Q: What does binary-encounter-Bethe (BEB) theory on G0W0 levels//ωB97X-D3(BJ) give for gaseous RhCp(C2Me2)(CO) (name: (2-butyne)(carbonyl)(cyclopentadienyl)rhodium) (remark: not checked against measurements)?
A: The maximum total EI cross section is 33.3 Å² and the electron energy at the ionization cross section maximum is 74 eV.

Q: What does RPBE//rev-vdW-DF2 give for CH3CH* dissociation into CH3* + CH* on ScSi(010) with a mixed Sc/Si termination (c < a < b)?
A: The forward barrier E_a,fwd, referenced to the adsorbed reactant is 0.98 eV.

Task: estimate the rev-vdW-DF2//r2SCAN+rVV10 result for the removal of one surface atom as IrF2(g) on F adsorbed on clean Ir(100), coverage 27.2 nm⁻² (A = 1.18 nm² per surface cell) (remark: not checked against measurements; a rebuilt layer, which a real surface needn't reach; an upper bound).
Answer: removal energy at the easiest site found, with any ligands taken from the surface 2.96 eV

Task: estimate the r²SCAN result for an In atom (bonded to 5 O; 3.63 Å from the defect) at interstitial H (charge +1; as a hydroxyl; nearest metals Ga at 2.4 Å, In at 2.6 Å, Ga at 2.6 Å, In at 2.9 Å and In at 2.9 Å) in a-InGaZnO (In:Ga:Zn = 3:1:1) (remark: not checked against measurements; a learned potential made the glass; without the cell's charged background, about 0.2 eV higher per unit of positive charge; with the core hole its sign may differ).
Answer: initial-state In 1s core-level shift (CLS) from the mean In binding energy in the defect-free film -0.24 eV and In 1s binding energy shift without final-state effects, relative to the same atom in the absence of the defect 0.07 eV